Simulation summary

[DFT-PBE] Ru2Co3Ni5 (P-6m2): volumetric mass density = 9.610 g/cm³, average nearest-neighbour interatomic distance = 2.497 Å, cell length a = 2.575 Å, unit-cell edge length c = 20.23 Å, average distance from the Ni site to its 12 nearest neighbors = 2.530 Å
[DFT-PBE] Ta2HfNbCo6Ga2 (P3m1): DOS within ~0.4 eV of EF = 1.244 states/eV per atom
[DFT (LDA)] WMoS4, isolated sheet, +1.5% in-plane uniaxial strain perpendicular to the shortest lattice vector: valence band maximum below the vacuum level = 6.00 eV
[SevenNet-0 (machine-learned potential)] Ba2NiMoSe6 (Fm-3m): volume = 25.9 Å3/atom
[PBE+D3] Au2HgSiTe4 (I-42m): volume = 30.8 Å3/atom
[rev-vdW-DF2] ScTaO4 (P-4m2): ΔEf = -3.28 eV atom⁻¹
[DFT-r2SCAN] ScAsO4 (I-4), same cell size and shape as ScPO4: conduction-band effective mass = 0.82 mₑ
[r2SCANh+D4+SOC] rock-salt CaO: computed E_gap = 5.07 eV; vs experiment: band gap 6.9 eV (direct, from optical data)